HISS predicts that the (110) surface of CsRbBr2F2 (space group I4mm) (11.8 Å film) has a calculated energy band gap of 4.64 eV.
DFT-LDA predicts that a neutral cadmium-on-magnesium antisite defect (CdMg) (site 1 of 3) in Mg₃Cd₃S₄Te₂ (space group Pm) (pure-element reservoirs, 48-atom supercell) has a defect formation energy of 1.52 eV.
DFT-LDA gives YAuIn (space group P-62m) (remark: doubtful: it includes the strain energy of another functional's geometry) a heat of formation of -0.83 eV per atom.
DFT (PBEsol) gives LaPtAlSi₂(100) surface (space group I4mm) (13.0 Å thick film) a near-Fermi-level density of states (DOS, window half-width ≈ 0.2 eV) of 0.319 states/eV per atom.
DFT-LDA predicts that a 2D sheet of SnZnSSe (space group R3m) (N = 3 layers) has a cleaving energy of 0.39 J/m^2.
r2SCAN meta-GGA predicts that NiAu₄Zn₃ (space group P4/mmm) has a near-Fermi-level density of states (DOS, window half-width ≈ 0.4 eV) of 0.417 states/eV per atom.
r2SCAN meta-GGA gives K₂RbTlCd₂Si₂S₈ (space group P222) a heat of formation of -1.04 eV per atom.
vdW-DF-C09 predicts that a neutral germanium-on-cobalt antisite defect (GeCo) in TiIrCoGe (space group I-4m2) (pure-element reservoirs, 32-atom supercell) (remark: doubtful: it includes the strain energy of another functional's geometry) has a defect formation energy of 2.11 eV.
DFT (PBEsol) predicts that Ta₂PdAl₃(10-10) surface (space group P6₃/mmc) (13.4 Å thick film) has a workfunction of 4.21 eV.
HSEsol gives TiAu₂Zn₂(010) surface (space group Cmcm) (8.6 Å thick film) (remark: doubtful: it includes the strain energy of another functional's geometry) a surface formation energy of 1.33 J/m^2.
HSE06 hybrid DFT gives Cd₃Zn₄SSe₆ (space group Cm) a calculated widest gap in the density of states around EF of 1.892 eV and a calculated occupied-unoccupied gap of 1.892 eV.
HSE06 hybrid DFT predicts that LaSc₂Ga₂(100) surface (space group I4/mmm) (4.4 Å thick film) (remark: doubtful: it includes the strain energy of another functional's geometry) has a surface formation energy of 1.17 J/m^2.
DFT (PBEsol) gives Cu₂C₃S₃ (space group P-1) a bulk modulus B of 61 GPa.
PET-OMAD-S (machine-learned potential) predicts that Cu substituting for Au in Lu2Au2In (space group P4/mbm) (1 in 12) has a ΔE_sub of 0.88 eV.
r2SCAN+rVV10 gives Hg substituting for Al in Au5Ag5Al2 (space group C2/m) (1 in 6) a ΔE_sub of 0.78 eV.
MS1 predicts that Pt₁₀GeSi₄(110) surface (space group C2/m) (10.7 Å thick film) (remark: doubtful: it includes the strain energy of another functional's geometry) has a surface formation energy of 2.16 J/m^2.